Simulation summary

Formula  Space group  Functional  Frequency of the strongest IR mode [cm^-1]  IR intensity of the most intense mode [km/mol]  Total integrated IR intensity [km/mol]  Highest LO frequency of the IR-active modes [cm^-1]
huntite-type TbFe3(BO3)4  -  r2SCAN+U and HSE06  1224  8989  22077  1427
sodium niobium sulfide (NaNbS6)  #9  r2SCAN  285  151  896  524
sodium gold sulfide (Na3AuS2)  #167  r2SCAN  204  385  1072  380
SrGeTeO6  #149  r2SCAN  527  2154  5321  741
nickel fluoride (NiF3)  #148  PBEsol+U  605  454  925  655
copper manganese hafnium sulfide (Cu2MnHfS4)  #121  r2SCAN and PBEsol+U  346  798  1864  371
RuP3O9  #14  r2SCAN and HSE06  965  1992  12212  1317
ZnTeO4  #60  r2SCAN  244  561  4219  784
K2NiF4-type Ca2SiO4  #139  r2SCAN  442  2254  6212  835
TaO(AsO4)  #85  r2SCAN  826  3700  8851  1023
Sn2Se3S  P-1  r2SCAN+rVV10 and r2SCAN  156  509  1755  304
copper cadmium oxide (Cu2CdO4)  #88  r2SCAN  663  793  2294  694
Ruddlesden-Popper Ba2ZrS4  -  r2SCAN+rVV10 and r2SCAN  367  2193  6225  439
vacancy-ordered double perovskite Rb2TeCl6  #225  r2SCAN+rVV10 and r2SCAN  251  1416  1583  302
sodium strontium phosphide (NaSrP)  #189  r2SCAN+rVV10 and r2SCAN  198  397  1215  291
aluminum chromium oxide (Al4Cr2O9)  #165  r2SCAN+U and HSE06  556  4511  12699  848
sodium tin oxide (Na4SnO4)  #2  r2SCAN  600  425  2909  703
BiP3O9  P21/c  r2SCAN  1174  1651  12099  1322
Ag2SiTe3  #9  r2SCAN+rVV10 and r2SCAN  263  276  937  382
KSmGeSe4  #4  r2SCAN+rVV10 and r2SCAN  303  166  1095  317
GdY3O6  C2  r2SCAN and HSE06  354  1077  8382  624
potassium manganese fluoride (K2MnF4)  #139  r2SCAN+U and HSE06  436  387  1344  496
SrAgZnF6  C2/c  r2SCAN and HSE06  379  448  1899  497
calcium manganese arsenide (Ca2MnAs2)  #36  r2SCAN and PBEsol+U  199  401  1568  264
zinc cobalt fluoride (ZnCoF6)  #148  r2SCAN+U and HSE06  615  1152  2347  702
YBiOS2  #129  r2SCAN+rVV10 and r2SCAN  82  2742  6039  576
silver bismuth tungsten oxide (AgBiW2O8)  #12  r2SCAN  763  2885  13980  936
Pr2O2S  #164  r2SCAN  344  1931  3922  527
MgV2O2F6  #1  r2SCAN+U and HSE06  857  1159  5502  963
potassium lead oxide (K2PbO3)  #193  r2SCAN  283  2174  2975  473
Rb2SbF5  #63  r2SCAN  353  502  1727  559
AgZn2GaTe4  I-42m  r2SCAN+rVV10 and r2SCAN  177  346  1032  220